DFT results

According to hybrid DFT (HSE06), Co5PtCu6 (P-62m, hexagonal) has a calculated band gap of 0.00 eV. At the DFT (PBEsol) level, ordered Si0.5Sn0.5 (Pmma, orthorhombic) (P = 4 GPa) shows a volume of 25.1 Å³ per atom.